First-principles data

Within r2SCAN meta-GGA, Au₄InMg₂Zn (R3̄m) is found to have a CIELAB lightness L* of 93, a CIELAB a* (+ red, − green) of -2, a b* coordinate in CIELAB colour space of -1 and a CIELAB chroma of 2.